{"formula": "CaWSeO3", "sg": "P1", "xc": "DFT (PBEsol)", "ε_s": 18.7}
{"formula": "YGaAl2N4", "sg": "Pmm2", "case": "+2.4% uniaxial strain along [010]", "xc": "r2SCAN+D3(BJ)-ATM", "ε_s": 10.7}
{"formula": "ordered RbSi0.5Ge0.5H3", "sg": "Pm", "xc": "DFT (PBEsol)", "ε_s": 7.0}
{"formula": "PtN2 (platinum pernitride)", "sg": "Pa-3", "case": "+1.6% biaxial strain in the (001) plane", "xc": "r2SCAN meta-GGA", "ε_s": 21.6}
{"formula": "LiLa2AuO2Te2", "sg": "P-4m2", "case": "+1.5% biaxial strain in the (001) plane", "xc": "DFT (PBEsol)", "remark": "doubtful", "ε_s": 22.3}
{"formula": "Cs2TeCl4I2", "sg": "I4/mmm", "case": "at 3 GPa", "xc": "DFT (PBEsol)", "ε_s": 9.5}
{"formula": "CaCdO2", "sg": "Pnma", "xc": "r2SCAN+D4", "ε_s": 17.7}
{"formula": "ZnTe", "sg": "F-43m", "case": "+3% shear strain between [001] and [110]", "xc": "r2SCAN+D3(BJ)-ATM", "ε_s": 10.3, "observed": "unstrained ZnTe (sphalerite, F-43m): static permittivity = 9.67"}
{"formula": "NaLi3Cl4", "sg": "Imm2", "xc": "DFT (PBEsol)", "ε_s": 10.7}
{"formula": "YSc3S8", "sg": "P1", "xc": "DFT (PBEsol)", "ε_s": 14.3}
{"formula": "Rb2CdF4", "sg": "I4/mmm", "xc": "r2SCAN+D3(BJ)-ATM", "ε_s": 10.2}
{"formula": "GaAl3PAs3", "sg": "Cm", "case": "-1.5% biaxial strain in the (010) plane, other dimensions held", "xc": "r2SCAN meta-GGA", "ε_s": 10.5}